Within r²SCAN+rVV10, arsenic trihydroxide in R3, No. 146 is found to have a formation enthalpy of -1.13 eV/atom.
Within r²SCAN+rVV10, AuI₂Br in I4/mcm, No. 140 is found to have a V_zz(I) of 99.23 10²¹ V/m², a field-gradient asymmetry (V_xx − V_yy)/V_zz at the I nucleus of 0.28 and a frequency of the upper ¹²⁷I NQR line of 487.8 MHz.
Within r2SCAN, Pb₂ZnTeO₆ in R-3, No. 148 is found to have an electronic dielectric constant of 5.48, a lowest optical phonon frequency at Γ of -36 1/cm and a highest Γ-point phonon frequency including LO–TO splitting of 711 1/cm.
SrPdAs₂ in Cmcm, No. 63 was studied in r²SCAN+rVV10, where its formation enthalpy equals -0.89 eV/atom.
Within HSE06, boric oxide-I is found to have a calculated smallest direct gap of 8.72 eV.
WGeSi in I4mm, No. 107 was studied in r²SCAN+rVV10, where its formation enthalpy equals -0.10 eV/atom.
MgHF in C2/m, No. 12 was studied in HSE06, where its electronic dielectric constant equals 2.02, its lowest optical phonon frequency at Γ equals 64 1/cm and its highest Γ-point phonon frequency including LO–TO splitting equals 1249 1/cm.
Within the Wannier-Mott model (on r²SCAN's masses and permittivity), HgZn₃O₄ in C2/c, No. 15 is found to have a Wannier-Mott exciton radius of 11.3 angstrom and a Wannier-Mott exciton binding energy of 0.131 eV.
Within r²SCAN+rVV10, Tl₂MnTcCl₆ in C2/m, No. 12 is found to have an effective mass of electrons of 3.55 m0.
Mo₃AlSi₅ in C2, No. 5 was studied in r2SCAN, where its RMS Fermi velocity v_F,rms equals 3.83 10⁵ m/s.
Within r2SCAN, LaMg₂Ga₂ in I4/mmm, No. 139 is found to have a mean atomic volume of 22.9 A^3/atom.
Within PBEsol, LuY2Al in P4/mmm is found to have a smallest principal value of the phonon-limited resistivity tensor at 300 K of 45.69 uOhm cm, a ratio of the largest to the smallest principal resistivity of 1.04, a phonon-limited electrical resistivity at 77 K from the Ziman formula of 8.79 uOhm cm, a phonon-limited TCR at 300 K of 0.35 % per K, a τ_Drude(300 K) of 7.2 fs and a plasma frequency (PBEsol) of 3.83 eV.
Within r2SCAN, SrLuMoH₇ in P3m1, No. 156 is found to have a mass density of 5.72 g/cm^3, an energy relative to competing phases of 98 meV/atom and a cohesive energy E_c of 3.18 eV/atom.
Na₄Mg₅Se₅Cl₄ in Pmn2₁, No. 31 was studied in PBEsol, where its mean atomic volume equals 26.0 A^3/atom.
Ti₂InN MAX phase was studied in r²SCAN+rVV10, where its formation enthalpy equals -1.26 eV/atom.
Within r2SCAN, UNpCo2 in P213 is found to have a current spin polarization P (majority minus minority) of 0.0 %, a minimum plasma energy ħω_p over all directions of 1.80 eV, a maximum directional plasma frequency ω_p,max of 1.80 eV, a resistivity scaling figure of merit ρ_0 × λ of 23.2 10⁻¹⁶ Ω m², a best-axis ρλ product of 23.2 10⁻¹⁶ Ω m² and a highest ρλ among the transport axes of 23.2 10⁻¹⁶ Ω m².